Q: What does BEEF-vdW give for a S-for-Sb substitution in InSb (P3m1) (1 in 18) (remark: doubtful)?
A: The energy of substitution is -0.40 eV.

Q: What does r2SCAN+SOC give for P substituting for S (next to 2 Nb and 1 W) in a sheet of NbWS2Te2 (1 in 12) (remark: doubtful: it includes the strain energy of another functional's geometry)?
A: The energy of substitution is 1.65 eV.

Task: estimate the PBEsol result for a Zn-for-Ag substitution in Cs4Au3Ag (Pmm2) (1 in 4).
Answer: energy of substitution -0.22 eV

Task: estimate the r2SCAN+SOC result for a P-for-As substitution in chalcopyrite CdSnAs2 (1 in 20) (remark: doubtful: it includes the strain energy of another functional's geometry).
Answer: energy of substitution 0.09 eV

Task: estimate the MACE-MPA-0 (machine-learned potential) result for C substituting for N (site 1 of 4) in Sn3Ge2SiN8 (R3m) (1 in 32).
Answer: energy of substitution 2.23 eV

Q: What does MACE-MPA-0 (machine-learned potential) give for a Cl-for-O substitution in SrLu2O4 (I41/amd) (1 in 16)?
A: The energy of substitution is 2.50 eV.

Q: What does PET-OMAD-S (machine-learned potential) give for a Zn-for-Al substitution (4-fold site) in Sr2Pt4CuAl3 (P-4m2) (1 in 12)?
A: The energy of substitution is 0.61 eV.

Q: What does r2SCAN+D3(BJ) give for a Sn-for-Si substitution in Zr2Ge3SiN8 (R3m) (1 in 4) (remark: doubtful: it includes the strain energy of another functional's geometry)?
A: The energy of substitution is 2.17 eV.

Task: estimate the PET-OMat-S+D3(BJ) (machine-learned potential) result for a Be-for-B substitution in In2AlBSb4 (Pmm2) (1 in 4).
Answer: energy of substitution -1.34 eV

Task: estimate the HSE06 result for a P-for-O substitution (next to 2 Ge) in Ba2CuGe2O7 (P-421m) (1 in 28) (remark: doubtful: it includes the strain energy of another functional's geometry).
Answer: energy of substitution 5.98 eV

Task: estimate the PBEsol result for a vanadium-for-Cr substitution in CrPd3Au2 (P2/m) (1 in 4).
Answer: energy of substitution -0.77 eV

Q: What does LDA give for a Ti-for-Hf substitution in Hf4Mn (I4/m) (1 in 20) (remark: doubtful: it includes the strain energy of another functional's geometry)?
A: The energy of substitution is -0.06 eV.

Q: What does optB88-vdW give for Zn substituting for Pt in PtAg3 (Pm-3m) (1 in 8) (remark: doubtful: it includes the strain energy of another functional's geometry)?
A: The energy of substitution is -0.23 eV.

Task: estimate the BEEF-vdW result for Cd substituting for Cu in MnCo2CuN (P2/m) (1 in 6) (remark: doubtful: it includes the strain energy of another functional's geometry).
Answer: energy of substitution 0.11 eV

Q: What does r2SCAN give for Ag substituting for Cu in YbCuSb (P63/mmc) (1 in 8)?
A: The energy of substitution is 0.20 eV.

Task: estimate the HSE06 result for Ge substituting for Sn (site 1 of 3) in Zn3Al2Sn3N8 (Pm) (1 in 6).
Answer: energy of substitution -1.04 eV

Q: What does PET-OMat-S (machine-learned potential) give for a W-for-Mo substitution (6-fold site) in Mo3C2Si (P63/mmc) (1 in 24)?
A: The energy of substitution is 0.25 eV.

Task: estimate the PBEsol result for Sn substituting for Ge in GdNiAl4Ge2 (R-3m) (1 in 8).
Answer: energy of substitution 0.76 eV

Q: What does SOGGA give for a Hf-for-Zr substitution (13-fold site) in Fe2Zr3Si4 (C2/m) (1 in 9)?
A: The energy of substitution is 0.06 eV.

Q: What does HSE06 give for a Sn-for-In substitution (next to 3 Cu, 3 In and 8 Ni) in Ni5Cu3In4 (P3m1) (1 in 12) (remark: doubtful: it includes the strain energy of another functional's geometry)?
A: The energy of substitution is -0.15 eV.

Task: estimate the PBEsol+D3(BJ) result for S substituting for O (6-fold site) in Ca2Ga2O5 (Ima2) (1 in 20) (remark: doubtful: it includes the strain energy of another functional's geometry).
Answer: energy of substitution 3.86 eV

Q: What does r2SCAN+rVV10 give for a Cl-for-As substitution in InAs (1 in 16) (remark: doubtful)?
A: The energy of substitution is 0.94 eV.

Q: What does PBEsol give for a Cu-for-Co substitution (6-fold site) in Co2Al5 (P63/mmc) (1 in 8)?
A: The energy of substitution is 1.46 eV.

Task: estimate the r2SCAN result for a Mo-for-Ta substitution in Sr2ScTaO6 (C2/m) (1 in 4).
Answer: energy of substitution 4.06 eV

Q: What does r2SCAN give for a P-for-Te substitution in PbTe2 (I4/mcm) (1 in 16)?
A: The energy of substitution is 0.95 eV.

Task: estimate the AM05 result for Sn substituting for Pd in TaPd2 (Immm) (1 in 18) (remark: doubtful: it includes the strain energy of another functional's geometry).
Answer: energy of substitution 0.47 eV

Task: estimate the PET-OMat-S (machine-learned potential) result for a Pt-for-Ag substitution (next to 4 Ag and 8 Au) in Au2Ag3 (I4/mmm) (1 in 15).
Answer: energy of substitution 0.18 eV

Q: What does HSE06 give for an Y-for-La substitution in CaLaFe2O6 (Pmn21) (1 in 4) (remark: doubtful: the cell isn't fully relaxed)?
A: The energy of substitution is 0.03 eV.

Task: estimate the PBEsol result for a Hf-for-Ti substitution in TiMnGa4 (P4/mmm) (1 in 4).
Answer: energy of substitution 0.67 eV

Task: estimate the PBEsol result for an Al-for-Ga substitution (site 2 of 3) in Y2IrPd3Ga4 (P-4m2) (1 in 12) (remark: doubtful: it relaxed to a cell whose proportions differ from the given one's by over 8%).
Answer: energy of substitution -0.21 eV

Q: What does PBEsol give for Bi substituting for Si in MgCu2SiSe4 (Pmn21) (1 in 4) (remark: doubtful)?
A: The energy of substitution is 1.58 eV.

Q: What does AM05 give for an Au-for-Si substitution in η-Fe5Si3 (1 in 12) (remark: doubtful: it includes the strain energy of another functional's geometry)?
A: The energy of substitution is 3.71 eV.